PBE0 gives Ca on Al's site next to N on O's site in alpha-Al2O3 (space group R-3c) (remark: Ca_Al–N_O(+4) can rearrange into a lower defect; Ca_Al–N_O(+4) may not be converged; the host may rearrange around Ca_Al–N_O(+4)) a pairing energy for Ca_Al^{+1} + N_O^{+3} ⇌ (Ca_Al-N_O)^{+4} (energy released on pairing) of 2.34 eV.